compound, symmetry, case, theory, remark, formation energy [eV]
hexagonal Nb3Te4 (niobium telluride), P6_3/m, "neutral Te vacancy (6-fold site), 28-atom cell, Nb-rich", PW91, doubtful: it includes the strain energy of another functional's geometry, 2.04
monoclinic GeSiN2O, Cm, "neutral O vacancy (next to 2 Ge), 30-atom cell, from the pure elements", GGA-PBE, -, 2.99
trigonal In2AlSb3 (indium aluminum antimonide), P3m1, "neutral Al vacancy, 24-atom cell, from the pure elements", PET-OMat-S (machine-learned potential), -, 2.07
orthorhombic Mg2BiSb3O12, Cmm2, "neutral Mg vacancy (site 1 of 2), 36-atom cell, from the pure elements", PBEsol+D3(BJ), doubtful: it includes the strain energy of another functional's geometry, 10.39
Ti3Al5, Pmmm, "neutral Ti-on-Al antisite (site 1 of 4), 32-atom cell, Ti-rich", PET-OMAD-S (machine-learned potential), -, 0.06
SnSi4C5, P3m1, "neutral Si vacancy (site 1 of 4), 30-atom cell, from the pure elements", LDA, doubtful: it includes the strain energy of another functional's geometry, 7.81
trigonal ordered MoS1.5Te0.5, P3m1, "neutral S vacancy (site 3 of 3), 24-atom cell, from the pure elements", LDA, doubtful: it includes the strain energy of another functional's geometry, 3.65
Cu4SbAs, P4mm, "neutral Cu-on-As antisite, 24-atom cell, from the pure elements", AM05, doubtful: it includes the strain energy of another functional's geometry, 0.95
trigonal TiSiC2, P3m1, "neutral C vacancy (site 1 of 8), 48-atom cell, from the pure elements", LDA, doubtful: it includes the strain energy of another functional's geometry, 1.16
hexagonal ordered Sn0.5Ge0.5, P6_3mc, "neutral Sn-on-Ge antisite defect, 36-atom cell, Ge-rich", GGA-PBE, -, 0.02
tetragonal LiFeP (lithium iron phosphide), P4/nmm, "neutral Li vacancy, 24-atom cell, from the pure elements", LDA, -, 1.83
tetragonal B2PAs, P-4m2, "neutral B vacancy, 32-atom cell, from the pure elements", LDA, doubtful: it includes the strain energy of another functional's geometry, 3.27
monoclinic ordered Hf0.5Ti0.5O2, P2_1/m, "neutral Ti-on-Hf antisite defect, 24-atom cell, from the pure elements", SevenNet-l3i5 (machine-learned potential), -, 1.29
Hf3ZrO8, Amm2, "neutral Hf interstitial, 24-atom cell, from the pure elements", PW91, doubtful: it includes the strain energy of another functional's geometry, 4.92
cubic Ge3N4, I-43d, "neutral F interstitial, 28-atom cell, N-rich", PW91, doubtful: it includes the strain energy of another functional's geometry, 1.48
monoclinic Sc4In3N7 (scandium indium nitride), Cm, "neutral Sc-on-In antisite defect (site 3 of 3), 42-atom cell, from the pure elements", SevenNet-0 (machine-learned potential), -, -4.39